Zr2IrZn16 (R3m) by r2SCAN -> colour CIELAB (L*) 77, colour CIELAB (a*) 3, colour CIELAB (b*) 2, colour CIELAB (C*) 3
SrRuSi3 (I4mm) by r2SCAN -> colour CIELAB (L*) 80, colour CIELAB (a*) 5, colour CIELAB (b*) 9, colour CIELAB (C*) 10